Within optB88-vdW, monoclinic NaLi2Bi3S6 (space group No. 12) (remark: doubtful: the cell and its end members may not have kept one structure) is found to have a mixing energy relative to NaBiS2 and LiBiS2 in the R-3m structure of 6.290 meV/atom.